First-principles data

Al3Ga3PAs5 (R3, #146) by GFN1-xTB (tight binding) -> bulk modulus B 63 GPa
CaIrGa3 (I4mm) by optB88-vdW -> DOS within ~0.4 eV of EF 0.458 states/eV per atom
Zr4Pd4Cu4Ga2AlIn (I-42m, #121) by r²SCAN -> volumetric mass density 8.552 g/cm3, average nearest-neighbour interatomic distance 2.697 angstrom, a-axis length 6.321 angstrom, lattice constant c 12.89 angstrom, average distance from Al to its 8 nearest neighbors 2.652 angstrom, average distance from In to its 8 nearest neighbors 2.895 angstrom
KFeCl4 (P21/c), (001) surface, 4.9 Å film by DFT-LDA -> VBM depth below vacuum 7.2 eV
ZrCoCu2 (I4/mmm, #139) by PET-OMat-S (machine-learned potential) -> bulk modulus B 147 GPa
HfZrZn4 (F-43m, #216), neutral Va(Zr), 24-atom supercell by HISS -> DOS within ~0.4 eV of EF 0.569 states/eV per atom
Ba2ZrSnO6 (Fm-3m, #225), Ga(Sn), 1 of 4 replaced by r2SCAN+rVV10 (remark: doubtful) -> net μ_spin per cell 0.331 μ_B, highest spin magnetic moment among all atomic sites 0.033 μ_B
Pd2TeSe6 (P-31m) by MVS -> DOS within ~0.2 eV of EF 0.436 states/eV per atom
mullite-type Bi2Al4O9, Ru(Bi), 1 of 4 replaced by LDA+SOC -> net μ_spin per cell 0.915 μ_B, highest spin magnetic moment among all atomic sites 0.650 μ_B, maximum on-site orbital magnetic moment (absolute value) 0.519 μ_B
YRhBC (P4/nmm), N substituting for C, 1 in 8 by AM05 (remark: doubtful: it includes the strain energy of another functional's geometry) -> energy of substitution -3.0 eV
ZrMnRh2 (Fm-3m, #225) by EV93 -> DOS within ~0.4 eV of EF 0.441 states/eV per atom, spin polarization P close to the Fermi level -18.63 %, highest spin magnetic moment among all atomic sites 3.933 μ_B
Co4Al2SiGe3 (Cm, #8) by r²SCAN -> DOS within ~0.4 eV of EF 0.371 states/eV per atom, ΔE_mix vs. P-3m1 Co2AlSi2 and P-3m1 Co2AlGe2 8.308 meV per atom
B2 CoGa (Pm-3m, #221), Be(Co), 1 of 16 replaced by r²SCAN (remark: doubtful) -> DOS within ~0.4 eV of EF 0.421 states/eV per atom, spin polarization P close to the Fermi level 20.98 %, net μ_spin per cell 5.536 μ_B, highest spin magnetic moment among all atomic sites 0.911 μ_B
Bi4S3Se3 (Pmc2_1, #26), (110) surface plane, thickness t = 7.8 Å by HSEsol -> VBM depth below vacuum 5.8 eV
Mg2SnGeO6 (C2/m, #12) by GGA-PBEsol -> atomic volume 10 A^3/atom
La2Pt4CuSi3 (C222, #21), neutral Va(La), 40-atom cell, chemical potentials of the pure elements by DFT-LDA (remark: doubtful: it includes the strain energy of another functional's geometry) -> formation enthalpy 5.0 eV